melt-quenched amorphous InGaZnO4 (quench rate 3 K/ps), O atom (neighbours Zn at 1.98 Å (which has 4 O), In at 2.13 Å (6 O), Ga at 2.18 Å (5 O), In at 2.20 Å (6 O)), defect-free, quenched sample 1, 1 eV broadening, energy scale calibrated to ZnO's measured peak; LAK with a full core hole on r2SCAN geometries (remark: not checked against measurements; a learned potential made the glass); O K-edge absorption cross section at the 1st of 2 peaks 1.10 Mb; X-ray absorption cross-section σ at the 2nd of 2 O K-edge peaks 0.83 Mb
aqueous cleavage of the Si-O bond of SiF3-OSO2OH (a cluster model of SiO2 in sulfuric acid) by F⁻, 3 further explicit waters, etchant at 1 mol/L, associative path; ωB97M-V/C-PCM//B3LYP-D4 (remark: this method missed its lab check); Gibbs energy change ΔG for forming the prereaction complex from the separated reactants at 25 °C -82.4 kJ mol⁻¹; ΔG‡(TS1) vs. separated reactants (Si–F formation + H transfer, 25 °C) -73.8 kJ mol⁻¹; G(first intermediate, adduct) − G(separated reactants) at 25 °C -112.0 kJ mol⁻¹; free energy of the Si–O bond-forming/H-transfer transition state TS2 at 25 °C relative to the reactants at infinite separation -95.4 kJ mol⁻¹; Gibbs energy ΔG of the 2nd intermediate (addition complex) relative to the infinitely separated reactants at 25 °C -118.4 kJ mol⁻¹; Gibbs energy of the third reaction intermediate (adduct) minus the summed Gibbs energies of the individual reactants at 25 °C -102.0 kJ mol⁻¹